DFT results

With r²SCAN, we obtain for VTi3O8 [#8] a cell parameter a of 12.21 Å, a unit-cell parameter b of 3.741 Å, a cell length c of 6.513 Å, a calculated density of 3.767 g/cm³, a mean distance to the closest neighbouring atom of 1.838 Å and a conventional unit cell angle β of 107.0 deg.